Relaxed structures from a DFT study of the reaction N-W(NtBu)2(NMe2)* + N2H4 → N-W(NtBu)2(NHNH2)* + HNMe2 (co-reactant's ligand exchange; following N-H* + W(NtBu)2(NMe2)2 → N-W(NtBu)2(NMe2)* + HNMe2; the grafted W is bonded to one NH of the surface) on β-Si3N4(0001) with 6.0 NH2 and 6.0 NH per nm²

They can include metastable forms, forms that only their symmetry keeps from distorting, and reference structures, such as a clean host or a free molecule. Many lattices were held, and may come from another functional. Learned potentials proposed many of the starting structures, and made any amorphous part.

A slab (10 C, 72 H, 74 N, 45 Si and 1 W atoms), relaxed in r2SCAN+rVV10 with the first 60 atoms held:
202
Lattice="13.1581 0 0 -6.5791 11.3953 0 0 0 27.5" pbc="T T F"
H 10.907 0.976 6
H 6.859 1.361 6
H 1.971 1.461 6
H 4.328 4.775 6
H 0.28 5.159 6
H 8.55 5.26 6
H -2.251 8.573 6
H 6.859 8.958 6
H 1.971 9.058 6
H 4.546 1.866 6.36
H -0.657 2.727 6.36
H 9.269 3.005 6.359
H -2.033 5.664 6.36
H 5.922 6.525 6.36
H 2.689 6.803 6.359
H 4.546 9.463 6.36
H -0.657 10.323 6.36
H -3.89 10.602 6.359
N 8.772 0 7.197
Si 10.487 0.212 7.197
Si 7.731 1.379 7.197
Si 1.52 2.207 7.197
N -0.203 2.392 7.197
N 4.609 2.426 7.197
N 8.752 2.779 7.197
N 2.193 3.798 7.197
Si 3.908 4.011 7.197
Si 1.152 5.177 7.197
Si 8.099 6.006 7.197
N -1.97 6.225 7.197
N 6.376 6.191 7.197
N 2.173 6.577 7.197
N -4.386 7.597 7.197
Si -2.672 7.809 7.197
Si 7.731 8.975 7.197
Si 1.52 9.804 7.197
N -0.203 9.989 7.197
N 4.609 10.023 7.197
N -4.406 10.375 7.197
N 4.386 0 8.649
N 10.985 1.02 8.649
N 1.97 1.372 8.649
N 6.783 1.406 8.649
Si 5.059 1.591 8.649
Si -1.152 2.42 8.649
Si 9.251 3.586 8.649
N -2.193 3.799 8.649
N 4.406 4.818 8.649
N 0.203 5.205 8.649
N 8.549 5.171 8.649
Si -1.52 5.389 8.649
Si 5.427 6.218 8.649
Si 2.672 7.384 8.649
N 4.386 7.597 8.649
N -2.173 8.617 8.649
N 1.97 8.969 8.649
N 6.782 9.003 8.649
Si 5.059 9.188 8.649
Si -1.152 10.017 8.649
Si -3.908 11.183 8.649
N 8.774 0 10.12
Si 10.492 0.199 10.095
Si 7.739 1.389 10.097
Si 1.508 2.207 10.1
N -0.219 2.391 10.093
N 4.614 2.412 10.094
N 8.763 2.794 10.104
N 2.191 3.797 10.129
Si 3.912 3.998 10.1
Si 1.161 5.188 10.099
Si 8.088 6.007 10.107
N -1.962 6.212 10.096
N 6.361 6.188 10.091
N 2.18 6.59 10.095
N -4.386 7.598 10.122
Si -2.668 7.799 10.1
Si 7.738 8.986 10.102
Si 1.505 9.806 10.1
N -0.22 9.988 10.095
N 4.619 10.012 10.097
N -4.399 10.389 10.095
N 6.788 1.395 11.539
N 4.4 4.807 11.549
Si 5.409 6.21 11.546
N 10.988 1.007 11.552
N 1.957 1.375 11.552
Si 5.073 1.583 11.553
Si -1.159 2.411 11.551
Si 9.24 3.612 11.569
N 0.217 5.213 11.554
N 8.541 5.19 11.567
Si -1.502 5.389 11.554
Si 2.665 7.405 11.555
N 4.382 7.602 11.646
N -2.169 8.6 11.553
N 1.951 8.974 11.55
N 6.795 9.015 11.552
Si 5.079 9.186 11.561
Si -1.161 10.003 11.559
Si -3.915 11.192 11.56
N -2.19 3.801 11.669
N -2.196 11.391 11.656
N -0.144 2.424 12.932
N 4.577 2.461 12.932
N 8.729 2.721 12.928
N 6.404 6.207 12.923
N -2.001 6.265 12.938
N 2.163 6.536 12.943
N -0.159 9.997 12.945
N -4.426 10.327 12.945
Si 10.449 0.202 12.985
Si 7.709 1.358 13.005
Si 1.557 2.209 13.012
Si 3.908 4.031 13.018
Si 1.153 5.164 13.009
Si 8.093 6.02 13.04
Si -2.689 7.833 13.017
Si 7.711 8.954 13.026
Si 1.538 9.794 13.02
N 4.586 10.061 12.95
N 2.184 11.394 13.141
N 2.199 3.802 13.18
N -4.384 7.599 13.154
H 4.19 1.829 13.634
H -0.441 3.142 13.593
H 2.919 6.501 13.629
H 6.054 6.863 13.621
H -3.669 10.279 13.629
H -0.495 10.676 13.63
H -2.302 5.63 13.669
H 4.2 9.433 13.658
H 9.132 2.967 13.834
H 10.867 2.046 14.273
H 12.048 0.951 14.427
N 6.745 1.28 14.428
N 2.118 1.385 14.42
N 4.335 4.931 14.428
N 0.144 5.087 14.43
N -2.259 8.722 14.431
N 6.725 8.828 14.426
N 2.144 9.015 14.428
N 11.032 1.057 14.452
N 8.395 5.249 14.536
H 1.826 0.429 14.569
H 6.111 2.046 14.611
H 5.311 5.144 14.586
H -0.433 5.905 14.597
H 1.827 8.082 14.646
H -1.284 8.925 14.597
H 8.038 4.313 14.666
H 6.065 9.539 14.718
H 9.228 5.365 15.098
H 7.308 1.04 15.24
H -1.907 3.826 15.229
H 7.166 8.37 15.212
H 2.16 9.624 15.241
H 2.103 1.924 15.275
H 3.879 4.627 15.279
H 0.684 4.872 15.261
H -2.738 8.442 15.278
N 9.663 2.748 15.912
N 10.669 3.78 16.065
H -0.373 10.594 16.059
H 0.017 0.791 16.257
H 8.862 3.078 16.448
H -5.994 10.522 16.448
N 5.059 10.754 16.482
W 10.234 0.854 16.623
H 0.491 9.199 16.738
N 8.664 0.031 16.781
H -1.861 3.545 16.835
C 6.395 11.239 16.774
H 3.853 9.093 16.926
H 5.596 8.798 17.039
C 0.007 10.149 16.982
H 6.391 1.47 17.173
C 4.803 9.536 17.233
H -0.843 9.94 17.64
C 0.985 11.101 17.681
H 13.117 0.032 17.855
C 6.835 1.001 18.056
N 10.727 1.452 18.205
H 4.773 9.704 18.326
H 7.533 1.707 18.512
H -1.123 3.806 18.745
H 2.08 9.524 18.692
H 6.03 0.792 18.768
H -0.044 2.396 18.862
C 1.535 10.437 18.944
C -0.87 2.926 19.343
H 9.584 3.566 19.328
C 11.074 1.996 19.488
H 2.224 11.117 19.451
H 0.72 10.181 19.627
C 9.884 2.792 20.04
H 12.293 0.301 20.086
H 9.031 2.132 20.214
H -0.536 3.275 20.325
C 11.429 0.858 20.454
H 10.594 0.162 20.556
H 10.148 3.273 20.987
H 11.667 1.261 21.444

A slab (10 C, 72 H, 74 N, 45 Si and 1 W atoms), relaxed in r2SCAN+rVV10 with the first 60 atoms held:
202
Lattice="13.1581 0 0 -6.5791 11.3953 0 0 0 27.5" pbc="T T F"
H 10.907 0.976 6
H 6.859 1.361 6
H 1.971 1.461 6
H 4.328 4.775 6
H 0.28 5.159 6
H 8.55 5.26 6
H -2.251 8.573 6
H 6.859 8.958 6
H 1.971 9.058 6
H 4.546 1.866 6.36
H -0.657 2.727 6.36
H 9.269 3.005 6.359
H -2.033 5.664 6.36
H 5.922 6.525 6.36
H 2.689 6.803 6.359
H 4.546 9.463 6.36
H -0.657 10.323 6.36
H -3.89 10.602 6.359
N 8.772 0 7.197
Si 10.487 0.212 7.197
Si 7.731 1.379 7.197
Si 1.52 2.207 7.197
N -0.203 2.392 7.197
N 4.609 2.426 7.197
N 8.752 2.779 7.197
N 2.193 3.798 7.197
Si 3.908 4.011 7.197
Si 1.152 5.177 7.197
Si 8.099 6.006 7.197
N -1.97 6.225 7.197
N 6.376 6.191 7.197
N 2.173 6.577 7.197
N -4.386 7.597 7.197
Si -2.672 7.809 7.197
Si 7.731 8.975 7.197
Si 1.52 9.804 7.197
N -0.203 9.989 7.197
N 4.609 10.023 7.197
N -4.406 10.375 7.197
N 4.386 0 8.649
N 10.985 1.02 8.649
N 1.97 1.372 8.649
N 6.783 1.406 8.649
Si 5.059 1.591 8.649
Si -1.152 2.42 8.649
Si 9.251 3.586 8.649
N -2.193 3.799 8.649
N 4.406 4.818 8.649
N 0.203 5.205 8.649
N 8.549 5.171 8.649
Si -1.52 5.389 8.649
Si 5.427 6.218 8.649
Si 2.672 7.384 8.649
N 4.386 7.597 8.649
N -2.173 8.617 8.649
N 1.97 8.969 8.649
N 6.782 9.003 8.649
Si 5.059 9.188 8.649
Si -1.152 10.017 8.649
Si -3.908 11.183 8.649
N 8.774 0 10.122
Si 10.492 0.199 10.095
Si 7.739 1.389 10.098
Si 1.509 2.207 10.099
N -0.218 2.391 10.092
N 4.615 2.412 10.094
N 8.763 2.794 10.104
N 2.191 3.797 10.129
Si 3.912 3.998 10.1
Si 1.161 5.189 10.099
Si 8.088 6.007 10.107
N -1.961 6.212 10.096
N 6.361 6.189 10.091
N 2.18 6.591 10.095
N -4.386 7.598 10.122
Si -2.668 7.799 10.101
Si 7.738 8.986 10.101
Si 1.505 9.805 10.1
N -0.22 9.988 10.095
N 4.62 10.012 10.097
N -4.399 10.389 10.095
N 6.789 1.396 11.541
N 4.401 4.807 11.55
Si 5.41 6.21 11.546
N 10.99 1.007 11.552
N 1.958 1.374 11.551
Si 5.074 1.583 11.553
Si -1.158 2.411 11.55
Si 9.241 3.612 11.569
N 0.218 5.214 11.555
N 8.542 5.189 11.566
Si -1.501 5.389 11.554
Si 2.665 7.405 11.556
N 4.382 7.602 11.645
N -2.168 8.599 11.554
N 1.951 8.975 11.552
N 6.795 9.014 11.551
Si 5.08 9.185 11.561
Si -1.161 10.003 11.56
Si -3.915 11.191 11.56
N -2.189 3.801 11.668
N -2.196 11.391 11.656
N -0.141 2.426 12.93
N 4.577 2.46 12.933
N 8.731 2.72 12.928
N 6.405 6.206 12.922
N -2.001 6.264 12.939
N 2.164 6.537 12.944
N -0.157 9.999 12.945
N 4.586 10.06 12.95
N -4.427 10.326 12.945
Si 10.451 0.202 12.986
Si 7.71 1.359 13.007
Si 1.559 2.21 13.011
Si 3.91 4.031 13.018
Si 1.154 5.165 13.01
Si 8.093 6.018 13.04
Si -2.689 7.832 13.018
Si 7.711 8.951 13.024
Si 1.538 9.794 13.022
N 2.186 11.394 13.143
N 2.201 3.803 13.18
N -4.383 7.597 13.155
H 4.179 1.828 13.629
H -0.438 3.146 13.591
H 2.92 6.501 13.63
H 6.055 6.863 13.62
H -3.668 10.275 13.628
H -0.494 10.677 13.631
H -2.307 5.628 13.668
H 4.201 9.433 13.658
H 9.137 2.966 13.833
H 10.882 2.047 14.267
H 12.059 0.95 14.414
N 11.043 1.058 14.448
N 6.747 1.28 14.431
N 2.121 1.384 14.417
N 4.338 4.93 14.429
N 0.145 5.087 14.431
N -2.258 8.722 14.431
N 6.722 8.821 14.421
N 2.142 9.015 14.431
N 8.393 5.245 14.535
H 1.833 0.427 14.562
H 6.104 2.039 14.61
H 5.315 5.143 14.585
H -0.436 5.903 14.594
H -1.282 8.927 14.595
H 8.034 4.31 14.66
H 1.824 8.082 14.65
H 6.06 9.531 14.713
H 9.228 5.354 15.097
H 7.309 1.048 15.246
H -1.906 3.835 15.216
H 7.162 8.364 15.208
H 2.163 9.623 15.245
H 2.104 1.92 15.274
H 3.887 4.621 15.28
H 0.684 4.876 15.263
H -2.733 8.439 15.279
N 9.676 2.748 15.913
N 10.67 3.793 16.053
H -0.331 10.596 16.107
H 0.048 0.765 16.222
H 8.873 3.072 16.448
H -5.978 10.492 16.413
N 5.077 10.746 16.469
W 10.268 0.86 16.626
C 6.422 11.218 16.744
N 8.7 0.045 16.816
H -1.857 3.572 16.824
H 0.536 9.21 16.798
H 3.856 9.104 16.94
H 5.596 8.781 17.013
C 0.049 10.16 17.034
H 6.44 1.489 17.212
C 4.819 9.532 17.225
H -0.8 9.955 17.694
C 1.028 11.118 17.723
H 0 0.014 17.822
C 6.879 1.019 18.096
N 10.8 1.466 18.192
H 4.816 9.698 18.319
H 7.578 1.723 18.554
H -0.983 3.785 18.699
H 2.132 9.549 18.738
H 6.071 0.812 18.805
H 0.064 2.352 18.815
C 1.588 10.463 18.987
C -0.744 2.903 19.302
H 9.728 3.608 19.329
C 11.181 2.003 19.468
H 2.278 11.148 19.484
H 0.778 10.211 19.678
C 10.019 2.827 20.037
H 12.376 0.284 20.051
H 9.152 2.187 20.221
H -0.39 3.252 20.277
C 11.527 0.859 20.431
H 10.68 0.179 20.544
H 10.307 3.3 20.98
H 11.787 1.258 21.416

A slab (10 C, 72 H, 74 N, 45 Si and 1 W atoms), relaxed in r2SCAN+rVV10 with the first 60 atoms held:
202
Lattice="13.1581 0 0 -6.5791 11.3953 0 0 0 27.5" pbc="T T F"
H 10.907 0.976 6
H 6.859 1.361 6
H 1.971 1.461 6
H 4.328 4.775 6
H 0.28 5.159 6
H 8.55 5.26 6
H -2.251 8.573 6
H 6.859 8.958 6
H 1.971 9.058 6
H 4.546 1.866 6.36
H -0.657 2.727 6.36
H 9.269 3.005 6.359
H -2.033 5.664 6.36
H 5.922 6.525 6.36
H 2.689 6.803 6.359
H 4.546 9.463 6.36
H -0.657 10.323 6.36
H -3.89 10.602 6.359
N 8.772 0 7.197
Si 10.487 0.212 7.197
Si 7.731 1.379 7.197
Si 1.52 2.207 7.197
N -0.203 2.392 7.197
N 4.609 2.426 7.197
N 8.752 2.779 7.197
N 2.193 3.798 7.197
Si 3.908 4.011 7.197
Si 1.152 5.177 7.197
Si 8.099 6.006 7.197
N -1.97 6.225 7.197
N 6.376 6.191 7.197
N 2.173 6.577 7.197
N -4.386 7.597 7.197
Si -2.672 7.809 7.197
Si 7.731 8.975 7.197
Si 1.52 9.804 7.197
N -0.203 9.989 7.197
N 4.609 10.023 7.197
N -4.406 10.375 7.197
N 4.386 0 8.649
N 10.985 1.02 8.649
N 1.97 1.372 8.649
N 6.783 1.406 8.649
Si 5.059 1.591 8.649
Si -1.152 2.42 8.649
Si 9.251 3.586 8.649
N -2.193 3.799 8.649
N 4.406 4.818 8.649
N 0.203 5.205 8.649
N 8.549 5.171 8.649
Si -1.52 5.389 8.649
Si 5.427 6.218 8.649
Si 2.672 7.384 8.649
N 4.386 7.597 8.649
N -2.173 8.617 8.649
N 1.97 8.969 8.649
N 6.782 9.003 8.649
Si 5.059 9.188 8.649
Si -1.152 10.017 8.649
Si -3.908 11.183 8.649
N 8.777 0.001 10.13
Si 10.497 0.204 10.112
Si 7.742 1.39 10.098
Si 1.503 2.204 10.102
N -0.224 2.389 10.101
N 4.615 2.411 10.093
N 8.765 2.794 10.102
N 2.19 3.795 10.129
Si 3.91 3.995 10.097
Si 1.159 5.186 10.099
Si 8.089 6.008 10.104
N -1.959 6.21 10.1
N 6.362 6.188 10.087
N 2.175 6.591 10.094
N -4.383 7.599 10.121
Si -2.664 7.798 10.101
Si 7.741 8.987 10.093
Si 1.508 9.808 10.101
N -0.217 9.988 10.094
N 4.618 10.014 10.09
N -4.396 10.389 10.093
N 6.792 1.401 11.541
N 4.4 4.803 11.547
Si 5.404 6.209 11.536
N 6.794 9.017 11.537
Si 5.075 9.181 11.544
N 10.997 0.994 11.58
N 1.955 1.373 11.556
Si 5.076 1.582 11.55
Si -1.165 2.402 11.568
Si 9.242 3.612 11.567
N 0.221 5.213 11.558
N 8.538 5.189 11.562
Si -1.499 5.384 11.558
Si 2.663 7.404 11.551
N 4.378 7.599 11.628
N -2.162 8.597 11.555
N 1.949 8.975 11.558
Si -1.158 10.003 11.558
Si -3.911 11.194 11.556
N -2.193 11.391 11.649
N -2.19 3.799 11.671
N -0.147 2.416 12.948
N 4.568 2.452 12.929
N 8.726 2.729 12.928
N 6.396 6.226 12.908
N -1.99 6.259 12.946
N 2.176 6.536 12.944
N -0.157 10.013 12.946
N 4.551 10.031 12.927
N -4.411 10.317 12.936
Si 7.715 1.361 13.005
Si 1.552 2.207 13.018
Si 3.909 4.025 13.013
Si 1.16 5.165 13.012
Si 8.079 6.02 13.031
Si -2.679 7.824 13.016
Si 7.729 8.941 12.989
Si 1.54 9.813 13.019
Si 10.478 0.215 13.056
N -4.375 7.591 13.144
N 8.772 0.006 13.173
N 2.201 3.799 13.179
H 4.165 1.822 13.623
H -0.452 3.118 13.621
H 2.941 6.481 13.619
H 6.047 6.872 13.615
H 4.128 9.383 13.592
H -3.647 10.252 13.611
H -0.488 10.708 13.619
H -2.245 5.638 13.708
H 9.249 2.879 13.789
N 6.726 1.287 14.413
N 2.11 1.373 14.426
N 4.347 4.919 14.427
N 0.177 5.095 14.444
N -2.254 8.722 14.43
N 6.708 8.842 14.373
H 1.829 0.407 14.53
N 11.023 0.915 14.544
H 12.012 1.165 14.463
H 6.073 2.048 14.545
N 8.32 5.253 14.538
N 2.106 9.015 14.458
H 6.088 9.628 14.506
H 7.969 4.302 14.559
H 5.327 5.129 14.573
H -0.417 5.894 14.628
H 1.789 8.062 14.593
H -1.278 8.945 14.569
H -2.067 3.669 14.696
H 9.238 5.248 14.974
H 7.299 1.131 15.24
H 7.2 8.591 15.22
H 2.014 1.888 15.292
H 3.917 4.568 15.274
H 0.73 4.871 15.263
H -2.69 8.393 15.282
H 1.898 9.585 15.274
N 10.702 3.954 15.597
H 4.358 9.899 15.774
N 9.674 3.011 15.925
H -1.676 3.831 16.249
H 6.483 10.901 16.238
W 10.265 1.171 16.403
H 8.906 3.495 16.374
H -0.367 11.026 16.409
N 4.505 10.323 16.691
H 6.414 2.159 16.903
N 8.649 0.663 16.982
H 6.342 9.308 17.043
C 5.943 10.328 16.992
H 2.742 9.466 17.448
H 0.506 9.865 17.43
C -0.004 10.834 17.422
N 11.434 1.659 17.647
H 0.205 3.524 17.702
H 4.207 8.475 17.703
C 3.805 9.495 17.68
C 7.527 0.552 17.886
C 6.785 1.899 17.896
H 6.084 10.819 17.954
H -0.868 10.764 18.091
H 0.859 1.952 18.194
H 7.456 2.692 18.237
H -2.165 4.192 18.391
C 0.228 2.788 18.512
H 5.931 1.851 18.58
H 3.935 9.949 18.665
C -1.191 2.291 18.822
C 11.072 3.475 19.212
C 8.002 0.259 19.314
H 10.064 3.12 19.445
H 0.682 3.254 19.392
H 1.926 10.688 19.369
H 8.701 1.034 19.64
H 12.714 0.481 19.783
H 7.152 0.241 20.003
C 12.019 1.298 19.991
H -1.685 3.993 20.088
H 11.028 0.874 20.169
H -0.805 1.8 20.904

A slab (10 C, 72 H, 74 N, 45 Si and 1 W atoms), relaxed in r2SCAN+rVV10 with the first 60 atoms held:
202
Lattice="13.1581 0 0 -6.5791 11.3953 0 0 0 27.5" pbc="T T F"
H 10.907 0.976 6
H 6.859 1.361 6
H 1.971 1.461 6
H 4.328 4.775 6
H 0.28 5.159 6
H 8.55 5.26 6
H -2.251 8.573 6
H 6.859 8.958 6
H 1.971 9.058 6
H 4.546 1.866 6.36
H -0.657 2.727 6.36
H 9.269 3.005 6.359
H -2.033 5.664 6.36
H 5.922 6.525 6.36
H 2.689 6.803 6.359
H 4.546 9.463 6.36
H -0.657 10.323 6.36
H -3.89 10.602 6.359
N 8.772 0 7.197
Si 10.487 0.212 7.197
Si 7.731 1.379 7.197
Si 1.52 2.207 7.197
N -0.203 2.392 7.197
N 4.609 2.426 7.197
N 8.752 2.779 7.197
N 2.193 3.798 7.197
Si 3.908 4.011 7.197
Si 1.152 5.177 7.197
Si 8.099 6.006 7.197
N -1.97 6.225 7.197
N 6.376 6.191 7.197
N 2.173 6.577 7.197
N -4.386 7.597 7.197
Si -2.672 7.809 7.197
Si 7.731 8.975 7.197
Si 1.52 9.804 7.197
N -0.203 9.989 7.197
N 4.609 10.023 7.197
N -4.406 10.375 7.197
N 4.386 0 8.649
N 10.985 1.02 8.649
N 1.97 1.372 8.649
N 6.783 1.406 8.649
Si 5.059 1.591 8.649
Si -1.152 2.42 8.649
Si 9.251 3.586 8.649
N -2.193 3.799 8.649
N 4.406 4.818 8.649
N 0.203 5.205 8.649
N 8.549 5.171 8.649
Si -1.52 5.389 8.649
Si 5.427 6.218 8.649
Si 2.672 7.384 8.649
N 4.386 7.597 8.649
N -2.173 8.617 8.649
N 1.97 8.969 8.649
N 6.782 9.003 8.649
Si 5.059 9.188 8.649
Si -1.152 10.017 8.649
Si -3.908 11.183 8.649
N 8.775 0.002 10.13
Si 10.497 0.202 10.113
Si 7.74 1.388 10.097
Si 1.504 2.207 10.101
N -0.221 2.388 10.098
N 4.615 2.411 10.095
N 8.76 2.791 10.088
N 2.192 3.798 10.131
Si 3.913 3.998 10.101
Si 1.16 5.19 10.101
Si 8.084 6.007 10.098
N -1.961 6.211 10.095
N 6.36 6.187 10.093
N 2.182 6.591 10.095
N -4.386 7.595 10.126
Si -2.667 7.795 10.099
Si 7.739 8.986 10.098
Si 1.511 9.806 10.103
N -0.217 9.991 10.094
N 4.619 10.01 10.095
N -4.398 10.389 10.095
Si 9.251 3.603 11.542
N 6.796 9.011 11.546
Si -1.164 10.001 11.549
N 10.994 0.994 11.579
N 1.95 1.377 11.557
N 6.793 1.42 11.551
Si 5.074 1.585 11.557
Si -1.165 2.4 11.562
N -2.19 3.797 11.647
N 4.414 4.797 11.556
N 0.218 5.219 11.556
N 8.534 5.173 11.55
Si -1.5 5.384 11.554
Si 5.416 6.206 11.553
Si 2.668 7.404 11.557
N 4.387 7.593 11.643
N -2.174 8.6 11.552
N 1.954 8.975 11.556
Si 5.076 9.182 11.556
Si -3.915 11.198 11.557
N -2.194 11.393 11.655
N -0.159 2.434 12.949
N 4.554 2.446 12.944
N 8.765 2.713 12.915
N 6.423 6.215 12.934
N -2.012 6.25 12.937
N 2.169 6.535 12.942
N -0.151 9.99 12.926
N 4.574 10.039 12.938
N -4.414 10.324 12.939
Si 7.739 1.347 13.001
Si 1.536 2.215 13.018
Si 3.898 4.029 13.019
Si 1.148 5.17 13.018
Si 8.118 6.011 13.008
Si -2.681 7.821 13.013
Si 7.717 8.958 13.01
Si 1.548 9.796 13.031
Si 10.489 0.211 13.065
N 2.194 3.803 13.179
N -4.383 7.597 13.169
N 2.196 11.386 13.167
H 4.076 1.817 13.595
H 9.544 2.658 13.569
H -0.472 3.152 13.606
H -2.424 5.618 13.624
H 2.919 6.504 13.633
H 6.089 6.909 13.607
H -3.668 10.293 13.632
H 4.247 9.405 13.665
H -0.593 10.492 13.687
N 2.113 1.382 14.42
H 11.915 1.392 14.365
H 5.992 2.009 14.43
N 4.336 4.931 14.424
N 0.146 5.089 14.426
N 8.66 5.154 14.414
N -2.231 8.706 14.437
N 6.729 8.845 14.412
N 10.971 1.017 14.506
N 6.849 1.467 14.483
H 8.268 4.224 14.501
N 2.08 9.016 14.463
H 1.772 0.441 14.566
H 5.313 5.152 14.559
H -0.517 5.839 14.569
H -1.241 8.766 14.637
H 1.803 8.073 14.687
H 6.134 9.616 14.696
H 6.72 0.632 15.038
H 7.236 8.487 15.211
H 2.044 1.925 15.272
H 3.898 4.622 15.282
H 0.645 4.871 15.279
H 8.554 5.665 15.283
H -2.737 8.406 15.262
H 2.236 9.608 15.273
H 8.483 2.07 15.396
H 9.703 3.171 15.652
N 9.176 2.411 16.078
W 10.706 0.685 16.502
H -5.594 10.243 16.625
H 0.524 0.558 16.652
H -1.25 4.364 16.704
H 0.129 10.535 16.657
N 5.483 10.617 16.716
H 4.23 8.931 16.767
H 7.466 3.039 16.909
H 5.954 8.568 16.91
C -6.308 10.969 17.045
N 2.721 11.158 17.13
N 8.445 2.979 17.187
C 5.17 9.284 17.191
H 1.705 8.688 17.276
H 6.811 0.74 17.424
N 11.48 1.894 17.537
H 0.745 2.998 17.479
C 0.333 11.06 17.597
C -1.647 4.305 17.723
H 10.422 4.382 17.68
H 8.493 2.288 17.93
C 1.744 10.71 18.091
H -6.153 10.994 18.138
C 1.827 9.183 18.243
H -1.256 5.149 18.302
H 5.091 9.257 18.293
H -0.422 10.753 18.327
C -1.233 2.973 18.369
C 0.297 2.923 18.476
H 2.789 8.887 18.665
H 0.623 1.983 18.928
H 1.033 8.83 18.91
H 0.665 3.754 19.086
H 8.456 1.035 19.435
C 2 11.343 19.464
H 10.218 2.916 19.7
C 11.307 2.854 19.766
H 3.024 11.135 19.783
H 11.572 1.894 20.217
H 1.307 10.948 20.213
H -1.499 3.659 20.418
